hexagonal GaN, nearest-neighbor Cd<sub>Ga</sub>–Mg<sub>Ga</sub> pair, net spin 2 μB at charge 0 and 1 μB at charge -1 | DD-r2SCAN (remark: from an extrapolated curve; such barriers missed their lab check, and real ones can be far lower) | classical activation energy for hole capture at charge -1, from the CC diagram 0.08 eV | Marcus activation energy for hole capture by the defect in charge state -1 0.03 eV
rutile TiO<sub>2</sub> (space group P4<sub>2</sub>/mnm), Rh<sub>Ti</sub> center, charge 0, spin 1/2, about C2h symmetry, nucleus: Ti with 6 O at 1.92 to 1.99 Å, 3.58 Å from the atom with the most spin, mean of 4 alike | r2SCAN on HSE06 geometries | net spin within the atom's Voronoi cell 0.001 electrons
AlF<sub>3</sub> adsorbed on the Pt(111) surface | rev-vdW-DF2 (remark: this method missed its lab check) | energy of adsorption (negative = exothermic) -1.00 eV | formation energy referenced to solid Al and gas-phase HF and H<sub>2</sub> -4.72 eV
antipolar Pbca ZrO<sub>2</sub> co-doped with 6.25% Y on the cation sublattice and 3.12% H on the anion sublattice, stress-free, one quasi-random Zr30Y2O62H2 cell | r2SCAN+rVV10 | effective number of nearest neighbors of Y 6.9 | d<sub>mean</sub>(Y), bond length 2.256 Å | effective number of nearest neighbors of Zr 6.8 | d<sub>mean</sub>(Zr), bond length 2.148 Å | effective number of nearest neighbors of O 3.4 | d<sub>mean</sub>(O), bond length 2.150 Å
amorphous gallium zinc oxide with an atomic Ga:Zn ratio of 2:1, O atom (bonded to 3 Ga; 3.17 Å from the defect) at interstitial H (charge -1; as a hydroxyl; nearest metals Ga at 2.4 Å, Zn at 2.4 Å, Zn at 2.5 Å, Ga at 3.0 Å and Ga at 3.4 Å) | r2SCAN (remark: such values missed their lab check; a learned potential made the glass; metals trap two of the electrons; includes a lasting rearrangement of the glass) | NQCC C_Q for ¹⁷O 5.09 MHz | asymmetry parameter of the nuclear quadrupole interaction 0.58
Al (space group Fm-3m), yttrium diffusion by exchange with a vacancy, on Al's site, paired with a vacancy of Al | r2SCAN | magnetic moment of Y in the lowest-energy state 0 μ_B | ΔV<sub>rel</sub> (ground state) 12.5 Å3 | closest Y-Al contact in the lowest-energy structure 2.90 Å
silicon (100)-(2×1) surface, dimer dangling bonds each saturated by one H, reaction Si-H* + VOCl3 → Si-VOCl2* + HCl (ligand exchange on a hydrogen-ended surface), 1.18 nm² cell | RPBE//r2SCAN+rVV10 (remark: not checked against measurements; includes a rearrangement after desorption) | desorption energy of the gaseous product -0.76 eV
substitutional fluorine impurity (F_O) in amorphous InGaZnO<sub>4</sub> prepared by melt quenching at 3 K/ps, at an O site originally bonded to Zn at 1.96 Å, Ga at 2.02 Å, In at 2.19 Å, In at 2.26 Å | r2SCAN (remark: a learned potential made the glass; not checked against measurements; one site in one model; one of its charges may have a lower form; in a larger cell the conduction band may take its electrons) | (−1/+1) CTL below the CBM -0.86 eV